First-principles data

[r2SCAN meta-GGA] single interstitial Mo atom in a-HfSiO₄, charge +1, mean over cells' lowest sites (remark: this method missed its lab check; a learned potential made the glass): separation of the molybdenum atom from its closest neighbor = 2.09 Å
[B2GP-PLYP-D3(BJ)//ωB97X-D3(BJ)] gas-phase ion-pair formation e⁻ + SiHMe(OEt) → SiH(OEt)⁺ + CH3⁻ + e⁻ (remark: not checked against measurements): reaction threshold energy from thermochemistry at 0 K = 10.44 eV